DFT results

At the r2SCAN level, a free-standing 0.83 nm diameter [2-1-10] nanowire of MoP (space group P-6m2) (12 atoms per repeat, as Mo6P6) (remark: magnetic here, unlike the bulk, perhaps spuriously) shows a mean bond-length relaxation (d_relaxed − d_ideal)/d_ideal from the ideal cut of -1.6 % and a greatest width of the nanowire between atomic centres of 7.8 angstrom.
According to r2SCAN, a free-standing [111] nanowire (d = 0.81 nm) of cubic IrAl intermetallic (space group Pm3̄m) (20 atoms per unit cell, composition Al₁₀Ir₁₀) has a mean bond-length relaxation (d_relaxed − d_ideal)/d_ideal from the ideal cut of -1.6 % and a greatest width of the nanowire between atomic centres of 7.1 angstrom.